With WC, we obtain for Nb2CN in P4/mmm an electronic density of states near the Fermi level (within about 0.2 eV) of 0.429 states/eV per atom and an average Fermi velocity of 8.130 10⁵ m/s.

With PBEsol, we obtain for NbAs in Fm-3m a formation energy per atom of -0.28 eV per atom.